First-principles data

* bare (100) face of TiN, reaction [C6H5N]H* + HfCl4 → [C6H5N]HfCl3* + HCl at a full inhibitor layer of aniline (bound by aniline → C6H6N* + ½ H2; 4.5 per nm²), less one molecule per cell,, lateral cell area 1.78 nm², under 10 Pa of gas: transition-state theory on rev-vdW-DF2//r2SCAN+rVV10 (remark: not checked against measurements; from a constrained structure, not a true saddle; the products lie above the transition state; with estimated vibrations) log10 of the rate constant of the reaction from the adsorbed state in s⁻¹ (250 °C) 0.8
* amorphous MoO<sub>3</sub> with 4.1 OH/nm² (model of the native oxide on Mo), reaction C3H9Si* + H2O → C3H10OSi + H* at a full inhibitor layer of (dimethylamino)trimethylsilane (bound by SiMe3(NMe2) + H* → SiC3H9* + C2H7N; 2.7 per nm²), lateral cell area 1.46 nm², under 10 Pa of gas: transition-state theory on ωB97M-V//r2SCAN+rVV10 (remark: r2SCAN+rVV10 missed its lab check on layers' densities and losses; an approximate top, which may be no true saddle; one patch of a glass that a learned potential made; with estimated vibrations) log10 of the rate constant of the reaction from the adsorbed state in s⁻¹ (250 °C) 0.3
* OH-terminated amorphous Al<sub>2</sub>O<sub>3</sub> (7.2 OH nm⁻²), reaction O-H* + Ru(tmm)(CO)3 → O-Ru(CO)3(tmm·H)* (Ru(tmm)(CO)3 = tricarbonyl(trimethylenemethane)ruthenium), lateral cell area 1.11 nm², under 10 Pa of gas: transition-state theory on ωB97M-V//r2SCAN+rVV10 (remark: r2SCAN+rVV10 missed its lab check on sticking probabilities; a lower path may exist; one patch of a glass that a learned potential made; the slab has a lower form; with estimated vibrations) log10 of the rate constant of the reaction from the adsorbed state in s⁻¹ (250 °C) 1.1
* bare Ru(0001), reaction [C4H9N]H* + HfCl4 → [C4H9N]HfCl3* + HCl at a full inhibitor layer of butylamine (bound by BuNH2 → C4H10N* + ½ H2; 2.5 per nm²), 1.57 nm² cell, gas at 10 Pa: transition-state theory on optB88-vdW//r2SCAN+rVV10 (remark: not checked against measurements; from a constrained structure, not a true saddle; the products lie above the transition state; with estimated vibrations) log10 of the rate constant of the reaction from the adsorbed state in s⁻¹ (250 °C) -2.9